Simulation summary

- gaseous InBr2I⁺, doublet, cation of: dibromoiodoindium: ωB97X-D3(BJ) shortest In-Br distance (center to ligand) 2.352 Å, longest In-Br distance (center to ligand) 2.453 Å, In-I distance 2.674 Å, Br-In-Br angle 145 degrees, smallest Br-In-I angle 76 degrees, largest Br-In-I angle 139 degrees
- gaseous InBr3(thf)⁻, doublet, anion of: tribromo(tetrahydrofuran)indium: ωB97X-D3(BJ) shortest In-Br distance (center to ligand) 2.643 Å, longest In-Br distance (center to ligand) 2.677 Å, In-O distance 2.435 Å, smallest Br-In-Br angle 117 degrees, largest Br-In-Br angle 119 degrees, smallest Br-In-O angle 80 degrees